First-principles data

When a-Al$_2$O$_3$ covered by Hf$_3$Sc is calculated with r2SCAN with HSE06 band edges (remark: a learned potential made the glass; doubtful), the Schottky barrier to the valence band is 4.68 eV.

We ran r2SCAN+rVV10 with HSE06 band edges on a tetragonal Bi$_2$O$_2$Se (101)/cubic GaSb (100) junction, fit 2 and found that its VBO (Bi$_2$O$_2$Se relative to GaSb) is -1.26 eV and its CBO (Bi$_2$O$_2$Se relative to GaSb) is -0.924 eV.

When cubic CsF (100) covered by hexagonal LaSeF (10$\bar{1}$0) is calculated with r2SCAN+rVV10, the interface separation energy is 0.570 J m-2, the closest atomic contact across the interface is 2.44 Å and the interface dipole Δ is 1.89 eV.

We ran r2SCAN+rVV10 with HSE06 band edges on a rhombohedral KTbS$_2$ (10$\bar{1}$1)/tetragonal CuGaS$_2$ (110) junction (remark: 4f levels left out) and found that its VBO (KTbS$_2$ relative to CuGaS$_2$) is -0.411 eV and its CBO (KTbS$_2$ relative to CuGaS$_2$) is 0.546 eV.

When a bilayer with ZrSe$_2$ on top of MoTe$_2$ is calculated with r2SCAN+rVV10 with HSE06 band edges (remark: this method failed a lab check: barrier for holes), the VBO (MoTe$_2$ relative to ZrSe$_2$) is 0.768 eV.

We ran r2SCAN on the NbB$_2$/Ga$_2$AsP (001) interface and found that its interface energy is 1.13 J m-2.

We ran r2SCAN+rVV10 on I-42d CuGaSe2(110) on Fd-3m Si(110) and found that its interface separation energy is 2.05 J m-2, its closest atomic contact across the interface is 2.23 Å and its interface dipole Δ is -0.283 eV.

We ran r2SCAN on Na$_3$Pd in Fm$\bar{3}$m and found that its V/N is 22.8 Å3/atom.

We ran r2SCAN+rVV10 on orthorhombic Mo$_2$C (010) covered by rhombohedral Ni$_3$C (01$\bar{1}$2) and found that its interface separation energy is 5.27 J m-2, its closest atomic contact across the interface is 1.94 Å and its contact potential difference (CPD) is 0.108 eV.

When monoclinic MoO$_2$ (10$\bar{1}$) covered by trigonal TiTe$_2$ (0001) is calculated with r2SCAN+rVV10, the interface separation energy is 0.311 J m-2, the closest atomic contact across the interface is 3.09 Å and the contact potential difference (CPD) is 0.154 eV.

When fcc Cu (100) covered by cubic YSe (100) is calculated with r2SCAN+rVV10, the interface separation energy is 1.60 J m-2, the closest atomic contact across the interface is 2.64 Å and the contact potential difference (CPD) is -1.80 eV.

We ran r2SCAN+rVV10 with HSE06 band edges on a cubic ZnS (110)/cubic La$_2$Hf$_2$O$_7$ (110) junction and found that its VBO (ZnS relative to La$_2$Hf$_2$O$_7$) is 1.39 eV and its CBO (ZnS relative to La$_2$Hf$_2$O$_7$) is -1.11 eV.

When P-3m1 NiTe2(0001) on P4/mbm Hf3Ge2(110) is calculated with r2SCAN+rVV10, the interface separation energy is 2.27 J m-2, the closest atomic contact across the interface is 2.66 Å and the contact potential difference (CPD) is 0.259 eV.

When hexagonal Ru (0001) covered by monoclinic TiO (001) is calculated with r2SCAN+rVV10, the interface separation energy is 3.38 J m-2, the closest atomic contact across the interface is 2.31 Å and the contact potential difference (CPD) is -2.22 eV.

When HfRb$_2$S$_3$ in Pnma is calculated with r2SCAN, the net magnetic moment μ is 0.00 μB per atom.

We ran r2SCAN+rVV10 with HSE06 band edges on the rhombohedral Ti$_2$O$_3$ (0001)/hexagonal CdSe (0001)A contact (remark: this method failed a lab check: a barrier's change between two metals on one substrate) and found that its Schottky barrier to the conduction band is -0.615 eV and its Schottky barrier to the valence band is 2.07 eV.

We ran r2SCAN+rVV10 on orthorhombic inverse perovskite Sr$_3$SiO (100) covered by cubic LaZn (110) (remark: this method failed a lab check: work of separation) and found that its interface separation energy is 1.02 J m-2.

When a rhombohedral InGaZnO$_4$ (11$\bar{2}$0)/trigonal Te (10$\bar{1}$0) junction is calculated with r2SCAN+rVV10 with HSE06 band edges, the VBO (InGaZnO$_4$ relative to Te) is -2.18 eV and the CBO (InGaZnO$_4$ relative to Te) is 0.391 eV.

When monolayer GeSe on a 1T-TaS$_2$ electrode is calculated with r2SCAN+rVV10 with HSE06 band edges (remark: this method failed a lab check: a barrier's change between two contacts, against spectra), the Schottky barrier to the conduction band is 1.74 eV and the Schottky barrier to the valence band is 0.127 eV.

We ran r2SCAN+rVV10 on delafossite PtCoO$_2$ (01$\bar{1}$2) covered by tetragonal Sn (100) and found that its interface separation energy is 1.61 J m-2, its closest atomic contact across the interface is 2.57 Å and its contact potential difference (CPD) is -1.06 eV.

We ran HSE06 with r2SCAN's spin-orbit shift on a bilayer with SnO on top of BiOI and found that its computed band gap E$_g$ of BiOI is 2.01 eV and its computed band gap E$_g$ of SnO is 3.96 eV.

We ran r2SCAN on SnGe7 in P-43m and found that its E$_{form}$ is 0.04 eV per atom.

When a eulytine-type Bi$_4$Ge$_3$O$_{12}$ (100)/cubic Rb$_2$O (100) junction is calculated with r2SCAN+rVV10 with HSE06 band edges, the VBO (Bi$_4$Ge$_3$O$_{12}$ relative to Rb$_2$O) is -2.15 eV and the CBO (Bi$_4$Ge$_3$O$_{12}$ relative to Rb$_2$O) is -0.317 eV.

We ran r2SCAN+rVV10 on cubic ZnS (110) covered by trirutile-type Bi$_2$MgO$_6$ (110) and found that its interface separation energy is 1.13 J m-2, its closest atomic contact across the interface is 1.61 Å and its interface dipole Δ is 1.24 eV.

We ran HSE06 with spin–orbit coupling on the interface of GaSb with In$_{0.625}$Al$_{0.375}$As$_{0.625}$Sb$_{0.375}$ (substrate: GaSb(001)) and found that its CBO (In$_{0.625}$Al$_{0.375}$As$_{0.625}$Sb$_{0.375}$ relative to GaSb) is -0.301 eV, its VBO (GaSb relative to In$_{0.625}$Al$_{0.375}$As$_{0.625}$Sb$_{0.375}$) is 0.487 eV, its computed band gap E$_g$ of GaSb is 0.589 eV and its computed band gap E$_g$ of In$_{0.625}$Al$_{0.375}$As$_{0.625}$Sb$_{0.375}$ is 0.775 eV.

When a tetragonal LaOF (100)/trigonal Cs$_2$PtC$_2$ (10$\bar{1}$0) junction is calculated with r2SCAN+rVV10 with HSE06 band edges, the VBO (LaOF relative to Cs$_2$PtC$_2$) is -2.55 eV and the CBO (LaOF relative to Cs$_2$PtC$_2$) is 2.32 eV.

We ran r2SCAN+rVV10 on α-Li$_3$N (10$\bar{1}$0) covered by cubic InAs (110) and found that its interface separation energy is 0.772 J m-2, its closest atomic contact across the interface is 2.19 Å and its interface dipole Δ is 1.57 eV.

When the Cu/InAlP$_2$ (001) interface is calculated with r2SCAN, the interface energy is 1.07 J m-2.

When P42/mnm MoO2(100) on Fm-3m PbS(111) is calculated with r2SCAN+rVV10 (remark: this method failed a lab check: work of separation), the interface separation energy is 0.305 J m-2.

We ran HSE06 with r2SCAN's spin-orbit shift on GaSe on SiH and found that its computed band gap E$_g$ of SiH is 2.91 eV and its computed band gap E$_g$ of GaSe is 2.98 eV.

When trigonal Se (10$\bar{1}$0) covered by orthorhombic AlGaN$_2$ (110) [wurtzite (10-10)], fit 2 is calculated with r2SCAN+rVV10, the interface separation energy is 0.627 J m-2, the closest atomic contact across the interface is 2.49 Å and the interface dipole Δ is 0.345 eV.

When Sr0.5Ca0.5Zr0.75Hf0.25O3/SrTi0.75Ge0.25O3 on Ba0.5Pb0.5TiO3(001) is calculated with a dielectric-dependent hybrid with spin–orbit coupling (remark: this method failed a lab check: barrier for electrons), the CBO (SrTi$_{0.75}$Ge$_{0.25}$O$_3$ relative to Sr$_{0.5}$Ca$_{0.5}$Zr$_{0.75}$Hf$_{0.25}$O$_3$) is -1.80 eV.